Simulation summary

Formula & Space group & Theory & Result \\
\hline
AgZn8 & C2/m & r2SCAN & colour CIELAB (L*) 89; colour CIELAB (a*) 1; colour CIELAB (b*) -4; colour CIELAB (C*) 4 \\
Ra(PF6)2 & P1 & HSE06 & computed band gap 9.80 eV \\
Ga3Pu & R-3m & r2SCAN & nearest neighbours (Ga–Ga) 2.68 Å; nearest neighbours (Pu–Ga) 2.99 Å \\
AgCNH2S2 & I-42d & HSE06 & computed least direct gap 3.04 eV; computed band gap with spin-orbit coupling 2.94 eV \\
V2SeS3 & Pm & r2SCAN+rVV10 & net moment 0.34 μB per atom \\
SrAm2P2O8 & R-3m & r2SCAN & electrons per atom (filled shells, Am 6d) 0.9; band centre from the valence band top (filled shells, Am 6d) -7.06 eV; electrons per atom (filled shells, Am 5f) 6.9; band centre from the valence band top (filled shells, Am 5f) -0.28 eV; electrons per atom (filled shells, P 3p) 1.1; band centre from the valence band top (filled shells, P 3p) -9.10 eV \\
Tl3La2HoS6 & C2/m & r2SCAN+rVV10 & hole mass (normal to the ab plane) 0.26 m_e; hole mass (along a) 0.60 m_e; hole mass (along b) 0.61 m_e \\
Zn4Ag4Y3 & Immm & r2SCAN & states at the Fermi level per eV per atom of its element (Y 4d) 1.24; states at the Fermi level per eV per atom of its element (Ag 4d) 0.053; states at the Fermi level per eV per atom of its element (Zn 3d) 0.010 \\
Sn4Pd2Sr3 & C2/m & r2SCAN & interband ε2 (0.5 eV) 19; interband ε2 (0.75 eV) 17; interband ε2 (1 eV) 15; interband ε2 (1.25 eV) 13; interband ε2 (1.5 eV) 20; interband ε2 (2 eV) 28 \\
CaBi2O4 & Cm & r2SCAN & distance to the next valence band 0.25 eV \\
IrNi3 & Cmmm & r2SCAN & shear modulus 120 GPa; Young's modulus 311 GPa; Poisson ratio 0.29; density 13.1 g/cm³; hydrostatic bulk modulus 245 GPa; universal anisotropy index 0.63 \\
Au6Pd2Mg & P42/mnm & r2SCAN & energy of formation -0.28 eV per atom \\
Pt3AgAu2 & P-3m1 & r2SCAN & states at Fermi level with spin-orbit coupling 0.46 per eV per atom \\
La4CoSb2 & I4/mmm & r2SCAN+rVV10 & field gradient Vzz (Co) -13.8 ×10²¹ V/m²; field gradient's asymmetry (Co) 0.00; quadrupole coupling size (Co) 140 MHz; highest NQR line (Co) 29.9 MHz; field gradient Vzz (Sb) -2.74 ×10²¹ V/m²; field gradient's asymmetry (Sb) 0.00 \\
AlInN2 & Pna21 & r2SCAN & quadrupole coupling size (Al) 1.21 MHz; highest NQR line (Al) 0.348 MHz \\
W5NbTa2 & I4/mmm & r2SCAN & electrons per atom (filled shells, Ta 5d) 4.0; band centre from the Fermi level (filled shells, Ta 5d) -2.27 eV; electrons per atom (filled shells, Nb 4d) 4.3; band centre from the Fermi level (filled shells, Nb 4d) -2.33 eV; electrons per atom (filled shells, W 5d) 5.0; band centre from the Fermi level (filled shells, W 5d) -2.30 eV \\
AgPH2Se2 & C2/m & r2SCAN+rVV10 & hole density of states mass 1.8 m_e; effective density of valence states at 300 K 6e+19 per cm³; distance to the next valence band 0.15 eV \\
BaSn2Te3 & C2/c & r2SCAN+rVV10 & computed band gap 1.02 eV \\
PuRb2I4Br2 & C2/m & r2SCAN+U & energy above hull 45 meV/atom; density 4.63 g/cm³ \\
EuTeO4 & P2 & r2SCAN & sizes of spin moments (with spin-orbit coupling, Eu) 6.21 μB; net spin moment (with spin-orbit coupling) 5.98 μB per formula unit \\
CrSc6Sb2 & P-62m & r2SCAN & nearest neighbours (Sc–Cr) 2.74 Å; nearest neighbours (Sc–Sb) 2.97 Å \\
TaLa2O4Cl3 & Pmmn & r2SCAN & nearest neighbours (Ta–O) 1.85 Å; nearest neighbours (La–O) 2.29 Å; nearest neighbours (La–Cl) 2.99 Å; nearest neighbours (O–Cl) 3.06 Å \\
Fe11CrSi4 & R-3m & r2SCAN & field gradient Vzz (Cr) 1.32 ×10²¹ V/m²; field gradient's asymmetry (Cr) 0.00; quadrupole coupling size (Cr) 4.79 MHz; highest NQR line (Cr) 2.39 MHz \\
SnAgCe & P63mc & r2SCAN & volume 25.9 Å³ per atom \\